| Crystal | Symmetry | Theory | abs(CQ) for Ca [MHz] | Highest ν_NQR(Ca) [MHz] | Principal component of the electric field gradient at the zinc site [×10²¹ V/m²] | Electric field gradient asymmetry η at the zinc nucleus | abs(CQ) for Zn [MHz] | Highest ν_NQR(Zn) [MHz] |
|---|---|---|---|---|---|---|---|---|
| CaSrZn | I4mm | DFT (r2SCAN) | 1.06 | 0.228 | -0.05 | 0.00 | 0.139 | 0.042 |